Calculations on AgCu<sub>2</sub>Y<sub>3</sub> [P4/mmm, No. 123] with GGA-PBEsol (remark: without LO-TO splitting) yield an ω<sub>max</sub>(Γ) of 162 cm-1.
Calculations on ordered AlAs<sub>0.5</sub>Sb<sub>0.5</sub> [I-42d, No. 122] (+1.2% biaxial strain in the (001) plane) with r²SCAN (remark: without LO-TO splitting) yield an ω<sub>max</sub>(Γ) of 360 cm-1.